{"compound": "Ta₄N₅", "space_group": "I4/m, no. 87", "method": "DFT (r2SCAN)", "mean net Bader charge per Ta atom [e]": 2.13, "mean net Bader charge per N atom [e]": -1.70}
{"compound": "(Mg, Ta) co-doped monoclinic HfO₂ (P21/c) with 3.12% Mg and 6.25% Ta on the cation sites", "system": "zero pressure, one Hf₂₉Ta₂MgO₆₄ SQS", "method": "r²SCAN+rVV10", "Q_Bader(Ta), mean [e]": 3.04, "Q_Bader(Hf), mean [e]": 2.72, "Q_Bader(Mg), mean [e]": 1.78, "Q_Bader(O), mean [e]": -1.36}